Calculated properties

Formula  Symmetry  System  Theory  Remark  Relative energy E_rel (reference: P21/m ordering) [meV atom⁻¹]
ZrSeTe  P1  -  TM  doubtful: it includes the strain energy of another functional's geometry  -2.740
TeAsI  Cm  Pm ordered phase, 50% dissimilar pairs  revPBE0  doubtful: it includes the strain energy of another functional's geometry  19.75